First-principles data

compound, symmetry, theory, result
MnRuO3, P-1, r²SCAN+rVV10, cell volume per atom 10.3 Å³ per atom
orthorhombic As₂O₃Se₂Sr₂, Fdd2, r2SCAN, cell volume per atom 21.1 Å³ per atom
tetragonal FHoSe, P4/nmm, r2SCAN, heat of formation -3.18 eV per atom
tetragonal Fe₃Zn, P4/mmm, r2SCAN, ρ 7.99 g/cm3; atomization energy per atom 3.85 eV per atom; DOS at EF 0.682 per eV per atom